At the r2SCAN+rVV10 level, Ba2SrPbS4 (Imma) shows a Bader partial charge averaged over Ba sites of 1.45 e, a Bader partial charge averaged over Sr sites of 1.53 e, a Bader partial charge averaged over Pb sites of 1.05 e and a Bader partial charge averaged over S sites of -1.37 e.
According to r2SCAN+rVV10, In2GaAlS4 (I-4) has an Al quadrupolar coupling magnitude of 7.33 MHz, a max. NQR freq. (Al) of 2.20 MHz, a principal EFG component Vzz at the S site of 7.69 ×10²¹ V/m², an EFG asymmetry parameter η at the S site of 0.53, a S quadrupolar coupling magnitude of 12.9 MHz and a max. NQR freq. (S) of 6.75 MHz.
At the r²SCAN level, TiPd6Al5 (Immm) shows an atomic volume of 14.5 A^3/atom.
According to r²SCAN, Zr2V2Rh (I4/mmm) has a V quadrupolar coupling magnitude of 2.83 MHz, a max. NQR freq. (V) of 0.598 MHz, a principal EFG component Vzz at the Rh site of -5.76 ×10²¹ V/m² and an EFG asymmetry parameter η at the Rh site of 0.41.
At the r²SCAN level, TiIrBi (F-43m) shows an atomic volume of 20.5 A^3/atom.
According to r²SCAN, Sc3AgC (Pm-3m) has a magnetization of 0.20 T and a DOS spin polarization at EF of -10 %.
According to r²SCAN, polarite (Pd2PbBi) has an E_f of -0.28 eV/atom.
According to r²SCAN, La2IrPdZn (P4/nmm) has a L* of 78, a CIELAB a* (+ red, − green) of 5, a CIE b* of 2 and a C*ab of 5.